Calculated properties

Crystal  Symmetry  Case  Theory  Remark  Result
the gas-phase reaction TiCl(NH2)3 → TiCl(NH2)2 + NH2  -  -  ωB97M(2)//PBE0-D3(BJ)  not checked against measurements  enthalpy of bond dissociation at 298 K 355.0 kJ/mol
decomposition of surface-bound CH2C(CH)CH2 to surface-bound CH2C(C)CH2 and hydrogen adatom on Ru(10-15)  -  -  r2SCAN+rVV10//rev-vdW-DF2  the same calculation in rev-vdW-DF2 missed its lab check  activation energy (Ea) relative to the adsorbed reactant state 0.02 eV
amorphous Si2N2O with 1.7 NH2, 3.4 OH and 3.4 NH per nm²  -  reaction O-[C3H9Si]* + HfCl4 → O-HfCl3* + [C3H9Si]Cl at a full inhibitor layer of (dimethylamino)trimethylsilane (bound by SiMe3(NMe2) + H* → SiC3H9* + C2H7N; 2.5 per nm²), less one molecule per cell,, 1.18 nm² cell  optB88-vdW//r2SCAN+rVV10  not checked against measurements; its edge-sharing tetrahedra may be unusually reactive; one patch of a glass that a learned potential made; the slab has a lower form  TS energy relative to separated reactants 0.52 eV; ΔE‡ (from the adsorbed state) 1.62 eV; ΔE, separated reactants → adsorbed products -0.80 eV; reaction energy to the fully separated products, referenced to the separated reactants -0.21 eV
loss of Cl⁻ from SiFClBr on gas-phase electron attachment to leave neutral SiFBr  -  -  CCSD(T)//ωB97X-D3(BJ)  not checked against measurements  0 K thermochemical threshold energy -0.80 eV
wurtzite gallium(III) nitride  P6_3mc  gallium–nitrogen divacancy (V_Ga–V_N), net spin moment: 2 μB for charge +2, 1 μB for charge +1  HSE06  such values missed their lab check  energy released on relaxing charge state +2 from the equilibrium geometry of charge state +1 to its own 0.50 eV; electron–phonon coupling strength (Huang–Rhys factor) in charge state +2, from the geometry of charge state +1 12; effective harmonic phonon energy of the q = +2 potential energy curve in the +2/+1 configuration coordinate diagram 33 meV; energy released on relaxing charge state +1 from the equilibrium geometry of charge state +2 to its own 0.56 eV; electron–phonon coupling strength (Huang–Rhys factor) in charge state +1, from the geometry of charge state +2 13; effective harmonic phonon energy of the q = +1 potential energy curve in the +2/+1 configuration coordinate diagram 36 meV
gaseous MoClBr⁺  -  quartet, cation of: bromochloromolybdenum  ωB97X-D3(BJ)  -  net Hirshfeld charge on the Mo atom 0.87 e; net Hirshfeld charge on the Cl atom 0.03 e; net Hirshfeld charge on the Br atom 0.10 e; Hirshfeld spin population ρ_spin(Mo) 2.88; Hirshfeld spin population ρ_spin(Cl) 0.07; Hirshfeld spin population ρ_spin(Br) 0.04
zirconium-doped zinc blende AlN, 12.5% of cation sites, with vacancy compensation on 4.17% of cation sites  -  fully relaxed Al40Zr6N48 supercell, one special quasi-random structure  HSE06 on r2SCAN+rVV10 geometries  not checked against measurements  energy relative to the wurtzite phase 92.0 meV per formula unit
a-InGaZnO4  -  O atom (bonded to 1 In, 1 Ga and 2 Zn; 3.23 Å from the defect) at interstitial H (charge +1; as a hydroxyl; nearest metals Ga at 2.4 Å, Ga at 2.6 Å, In at 2.7 Å, In at 2.8 Å and In at 2.8 Å)  r2SCAN  such values missed their lab check; a learned potential made the glass  ¹⁷O quadrupole coupling C_Q (eQV_zz/h) 4.14 MHz; asymmetry parameter of the nuclear quadrupole interaction 0.87
hexagonal LuRhSn  P-62m  r2SCAN-relaxed structure  HSE06  -  a-axis ρ₀λ figure of merit in the constant-mean-free-path approximation 21.3 ×10⁻¹⁶ Ω m²; ρ₀λ product along c (constant mean free path approximation) 15.6 ×10⁻¹⁶ Ω m²; ρλ product (constant mean free path, from the direction-averaged conductivity) 19.0 ×10⁻¹⁶ Ω m²
ML ZrS2/ML Ga2Se3 vdW heterostructure (Ga2Se3 in the polar α-In2Se3 phase)  -  1×1/1×1 stack, matching strain applied to the polar layer, its 6-fold side facing ZrS2 and its polarization P pointing away  HSE06 on r2SCAN+rVV10 geometries  not checked against measurements  valence band maximum at 0.24 of the way from Γ to M relative to the upper vacuum level -6.411 eV; contribution of layer 1 from the bottom to the valence band maximum 100 %; contribution of layer 2 from the bottom to the valence band maximum 0.00 %; CBM at M vs. vacuum (top surface) -5.123 eV; contribution of layer 1 from the bottom to the conduction band minimum 4 %; contribution of layer 2 from the bottom to the conduction band minimum 96 %
Ge (Fd-3m) doped with 0.781 at.% substitutional As (3.4×10²⁰ cm⁻³)  -  periodically doped with neutral impurities, r2SCAN cell parameters from before doping, excluding SOC, CB edge read at the L point  LAK on r2SCAN geometries  the same calculation in HSE06 missed its lab check; the sampled k-points may miss some valleys  electron optical effective mass 0.156 m_0; unscreened plasma frequency 1.74 eV
gas-phase reaction ZrMe → Zr + Me  -  -  PBE0-D3(BJ)  a ground state's spin is unsure  R(Zr-C_LG) in the reactant, LG = leaving group 2.158 Å; Wiberg-Mayer bond order to the leaving group (total) 1.01; relaxed force constant of the bond that breaks 191 N/m; sum of Bader atomic charges over the leaving ligand in the reactant -0.54 e; non-ZPE-corrected dissociation energy to fragments in their unrelaxed geometries 302 kJ/mol